According to HSE06+D3(BJ), an O vacancy with added 2 F near the interface of amorphous Al2O3 on SnO(001) (1.1 Å into the amorphous Al2O3 from interface 1) (remark: one site in one model; shallow levels aren't counted) has a q (E_VBM ≤ E_F ≤ E_CBM, SnO) of 0.00 e.